Simulation summary

- W2Mn3O8 [C2/c, no. 15]: r2SCAN+U mass per unit volume 6.55 g/cm³, decomposition energy ΔE_d (compound minus competing phases) 172 meV/atom
- NiHg2CuO4 [P2/c, no. 13]: DFT (r2SCAN) mass per unit volume 9.44 g/cm³, decomposition energy ΔE_d (compound minus competing phases) 70 meV/atom, atomisation energy per atom 3.22 eV per atom